First-principles data

At the r2SCAN level, YTi2Si4 (No. 71) shows an average QTAIM charge of Y of 1.55 e, an average QTAIM charge of Ti of 1.27 e and an average QTAIM charge of Si of -1.02 e. At the r2SCAN level, Au4AlP10 (R3m) shows a modulus of elasticity in shear of 47.0 GPa, a tensile modulus of 121 GPa, a ν of 0.28, a ρ_calc of 6.62 g/cm³, a bulk modulus under hydrostatic loading of 93.2 GPa and a universal anisotropy index A^U of 0.67. At the r2SCAN level, VNiRuGa (No. 119) shows a bare Drude plasma energy of 1.55 eV, a minimum principal-axis bare plasma energy ħω_p,min of 1.14 eV, a lowest-energy plasmon of 18.08 eV, a percentage of solar radiation absorbed by an opaque slab of 40 %, a visible light transmission (VLT) through a 10 nm film of 10 % and a width of the energy range where the principal components of Re ε differ in sign of 0.00 eV. According to r2SCAN, Ag2Al3 (No. 1) has a density of electronic states at ε_F of 0.32 per eV per atom. According to r2SCAN, PbMnPaO6 (No. 5) has an energy above the convex hull of 180 meV atom⁻¹, an E_coh of 5.60 eV per atom, a ρ_calc of 8.26 g/cm³ and a formation energy per atom including spin-orbit coupling of -2.308 eV per atom. According to r²SCAN+rVV10, SrCaBi3 (Pnna) has a (ρλ)_max (worst transport axis) of 87.9 ×10⁻¹⁶ Ω m². According to r²SCAN+rVV10, CsGaHfCl6 (No. 163) has an energy above the convex hull of 93 meV atom⁻¹, an E_coh of 3.97 eV per atom, a ρ_calc of 3.11 g/cm³ and a formation energy per atom including spin-orbit coupling of -1.926 eV per atom. At the r²SCAN+rVV10 level, C6H2Cl3NO2 (No. 2) shows an electron effective mass for density of states calculations of 13 m_0, an effective density of states for electrons at T = 300 K of 1.2e+21 cm^-3, an energy separation between the two lowest conduction bands of 0.02 eV, an effective hole mass of 5.1 m_0, a density of states effective mass of holes of 5.4 m_0 and an effective DOS N_v (T = 300 K) of 3.1e+20 cm^-3. At the r²SCAN+rVV10 level, Rb2HgI2Cl2 (No. 11) shows a ΔE_f of -1.45 eV per atom. According to r2SCAN, Ca3Au4Sb2 (No. 12) has an atomic volume of 24.5 Å^3/atom. At the r²SCAN+rVV10 level, NaHgBrF2 (No. 11) shows an electron effective mass for density of states calculations of 0.49 m_0, an effective density of states for electrons at T = 300 K of 8.5e+18 cm^-3, an energy separation between the two lowest conduction bands of 1.56 eV, an effective hole mass of 3.9 m_0, a density of states effective mass of holes of 5.5 m_0 and an effective DOS N_v (T = 300 K) of 3.2e+20 cm^-3. At the r2SCAN level, Hf2ZrIn (I4/mmm) shows a ΔE_f of -0.21 eV per atom.